Compound, Symmetry, Functional, Lattice constant a [Å], Unit-cell parameter b [Å], Cell parameter along the c axis [Å], Mass density [g cm⁻³], Average nearest-neighbor distance [Å], Cell angle beta (conventional cell) [degrees]
AuCdGaTe3, "Cm, #8", GGA-PBEsol, 14.68, 4.465, 6.300, 6.780, 2.671, 115.3